Calculated properties

Calculations on ZnAu4In3 [P4/mmm] with DFT-LDA yield a computed band gap E_g of 0.00 eV.

Calculations on Ga2CuCaGe [I4mm] with r2SCAN-L yield a cell volume per atom of 18.5 A^3/atom.

Calculations on AlInSTe [Pm] with HSE06 hybrid DFT yield a computed band gap E_g of 1.28 eV.

Calculations on Tl3SO4F [P-43m] with r2SCAN meta-GGA yield a cell volume per atom of 19.2 A^3/atom.

With PET-OMAD-S (machine-learned potential), we obtain for Al5P2As3 [Cm] a cell volume per atom of 21.9 A^3/atom.

Calculations on AlPt5Hf [P4/mmm] with SevenNet-0 (machine-learned potential) yield a cell volume per atom of 16.7 A^3/atom.

With WC, we obtain for Ir4SbAs3Se4 [R3] (remark: doubtful: it includes the strain energy of another functional's geometry) a mixing enthalpy with respect to P213 IrSbSe and P213 IrAsSe of 24.25 meV/atom.

With N12-SX, we obtain for TaIrO4 [I4_1md] a computed lowest direct bandgap of 2.538 eV.

Calculations on SnCo4Zr [F-43m] with LDA (VWN) yield a magnetic moment of 0.51 Bohr magnetons per atom.

With HSE06 hybrid DFT, we obtain for TaBe [Cmcm] (on the lattice of BeZr) a computed band gap E_g of 0.00 eV.

Calculations on AlB4N5 [Imm2] with GGA-PBEsol yield a lowest ω_opt(Γ) (< 0 if imaginary) of 292.5 1/cm, an ε_∞ (isotropic average) of 4.759, an isotropic average of the lattice thermal conductivity tensor at 300 K of 199.5 W/(m K), a directionally averaged lattice thermal conductivity at 300 K without isotope scattering of 226.5 W/(m K) and a mean long-wavelength refractive index of 2.182.

With HSE06 hybrid DFT, we obtain for Ru2Nb2V3Ta [Fmmm] a DOS within ~0.4 eV of E_F of 0.449 states/eV per atom, a maximum zone-centre phonon frequency ω_max of the modelled cell of 300.7 1/cm and a mixing enthalpy with respect to P4/mmm Ta2NbRu and P4/mmm V2NbRu of 39.44 meV/atom.

Calculations on CuGeF6 [P-1] with WC (remark: doubtful: the gap is so narrow that the bands may be crossed or inverted) yield a computed band gap E_g of 0.12 eV.

With PET-OMAD-S (machine-learned potential), we obtain for Nb2Ru4Mo3 [P-3m1] an incompressibility of 244 GPa.

Calculations on GaMoB4 [P6/mmm] with GGA-PBEsol yield a DOS within ~0.2 eV of E_F of 0.371 states/eV per atom, a free-carrier plasma energy averaged over all directions of 5.836 eV, an intraband plasma frequency ω_p (E ∥ ab) of 5.907 eV, a Drude plasma energy ħω_p along the c axis of 5.691 eV, an orientationally averaged ρλ figure of merit of 8.987 10⁻¹⁶ Ω m² and a product of resistivity and electron mean free path in the ab plane of 8.815 10⁻¹⁶ Ω m².

With HISS, we obtain for Al2Ca3Te6 [R3] a computed band gap E_g of 1.68 eV.

Calculations on Zn4Mg2TeSSe4 [C2/m] with GGA-PBEsol yield a DOS within ~0.4 eV of E_F of 0.272 states/eV per atom.

With r2SCAN meta-GGA, we obtain for AgCNSe [Pnnm] an enthalpy of formation of 0.27 eV atom⁻¹.

With r2SCAN meta-GGA, we obtain for Cu4ScMg [F-43m] a DOS within ~0.2 eV of E_F of 0.488 states/eV per atom.

With r2SCAN meta-GGA, we obtain for In2Au4YLa5 [I4mm] a lowest ω_opt(Γ) (< 0 if imaginary) of 21.85 1/cm.

With SG4, we obtain for cubic GeS [Fm-3m] an enthalpy of formation of -0.26 eV atom⁻¹. Measurements on GeS (orthorhombic, Pnma) find a formation enthalpy of -69 kJ/mol.

Calculations on AlRu2Nb [Fm-3m] (+1.5% biaxial strain in the (001) plane, other dimensions held) with GGA-PBEsol (remark: without LO-TO splitting) yield a highest Γ-point phonon frequency of 297 1/cm.

With GGA-PBEsol, we obtain for MoHf3Si2 [Cmmm] a Debye temperature derived from elastic moduli of 315.1 K.

With PET-OMat-S (machine-learned potential), we obtain for Mo3V4Ti [P4/mmm] an arithmetic mean of the Voigt and Reuss shear moduli of 28.38 GPa, an E_VRH of 81.07 GPa, a C11 of 227.8 GPa, a C12 of 197.1 GPa, a C13 of 144.8 GPa and a C33 of 265.1 GPa.

Calculations on Ge2STe [Cm] (+1% biaxial strain in the (001) plane) with DFT-LDA yield an E_strain of 1.114 meV/atom and a mean biaxial stress (tension positive) of 0.770 GPa.

Calculations on Ga3In2As4Sb [R3m] (on the lattice of In2Ga3P4Sb) with PET-MAD-S 1.6 (machine-learned potential) yield a lowest ω_opt(Γ) (< 0 if imaginary) of 32.11 1/cm.

Calculations on Ga4BAs5 [I-4m2] (+1% uniaxial strain along [100]) with GFN1-xTB (tight binding) yield a cell volume per atom of 21.7 A^3/atom.

Calculations on Rb4CsH5 [R-3m] with PET-MAD-S 1.6 (machine-learned potential) (remark: without LO-TO splitting) yield a highest Γ-point phonon frequency of 737 1/cm.

With r2SCAN meta-GGA, we obtain for Rh2Cr [P6_3/mmc] an enthalpy of formation of -0.02 eV atom⁻¹.

Calculations on MoSbBi [I4/mmm] with rVV10 yield a lowest ω_opt(Γ) (< 0 if imaginary) of 10.10 1/cm.

Calculations on SnCuS3 [R-3] with rVV10 yield a cell volume per atom of 21.7 A^3/atom.

With PBEsol+D3(BJ), we obtain for SnRbP [R3m] an enthalpy of formation of -0.37 eV atom⁻¹.